When Fe3Co2 [C2/c] is calculated with PBEsol (remark: without LO-TO splitting), the maximum zone-center phonon frequency (no LO-TO splitting) is 330 cm^-1.
When InAlPAs [Pmm2, no. 25] (uniaxial strain ∥ [001]: +3%, transverse dimensions constant) is calculated with PBEsol (remark: without LO-TO splitting), the maximum zone-center phonon frequency (no LO-TO splitting) is 380 cm^-1.